{"formula": "Ca3MgFe4Sn12", "sg": "P42/mmc", "case": "(110) surface", "xc": "r2SCAN meta-GGA", "specific surface energy [J m⁻²]": 0.66}
{"formula": "MnFe2O4", "sg": "R-3", "measured": "MnFe2O4 (spinel, Fd-3m): saturation moment per atom 0.657 μB (0 K)", "xc": "r2SCAN+U", "net spin moment [Bohr magnetons per atom]": 0.00}
{"formula": "SrNb₂O₆", "sg": "No. 123", "xc": "r2SCAN meta-GGA", "enthalpy of formation [eV atom⁻¹]": -3.09}
{"formula": "NbGe₃", "sg": "No. 63", "xc": "r2SCAN meta-GGA", "enthalpy of formation [eV atom⁻¹]": 0.03}
{"formula": "Zn₄TiO₅", "sg": "No. 36", "xc": "r2SCAN+U", "enthalpy of formation [eV atom⁻¹]": -1.97}
{"formula": "Cu₄CrSe₅", "sg": "No. 164", "xc": "r2SCAN+rVV10", "average volume per atom [Å3/atom]": 19.9}
{"formula": "BiMnO₃", "sg": "No. 185", "xc": "r2SCAN+rVV10", "net magnetization after relaxing the spin orientations [T]": 0.00, "m_net per magnetic atom (spins free to rotate) [μB]": 0.00}
{"formula": "ZrFe", "sg": "No. 63", "xc": "r2SCAN meta-GGA", "bulk modulus K [GPa]": 112}
{"formula": "Mg₃SbP", "sg": "No. 148", "xc": "r2SCAN+rVV10", "calculated density [g cm⁻³]": 3.13, "energy above the lowest-energy combination of other phases [meV atom⁻¹]": 71, "cohesive energy [eV atom⁻¹]": 2.94}
{"formula": "Sb2Si3S6", "sg": "P-1", "xc": "r2SCAN meta-GGA", "calculated density [g cm⁻³]": 2.66, "energy above the lowest-energy combination of other phases [meV atom⁻¹]": 17, "cohesive energy [eV atom⁻¹]": 3.95}
{"formula": "LaZnO₂", "sg": "No. 129", "xc": "r2SCAN meta-GGA", "average volume per atom [Å3/atom]": 14.5}
{"formula": "Sr₂TaP₂", "sg": "No. 72", "case": "no spin", "xc": "r2SCAN meta-GGA", "enthalpy of formation [eV atom⁻¹]": -0.92}
{"formula": "Pd₅B", "sg": "No. 14", "xc": "r2SCAN meta-GGA", "average volume per atom [Å3/atom]": 13.8}
{"formula": "MnNi3Si8", "sg": "Pm-3m", "xc": "r2SCAN meta-GGA", "average volume per atom [Å3/atom]": 13.0}
{"formula": "SrAl₃Ge₂", "sg": "No. 164", "xc": "r2SCAN meta-GGA", "average volume per atom [Å3/atom]": 22.2}
{"formula": "(131̄)-oriented Sc₂Ti₂O₇ surface", "sg": "No. 12", "xc": "r2SCAN meta-GGA", "specific surface energy [J m⁻²]": 1.16}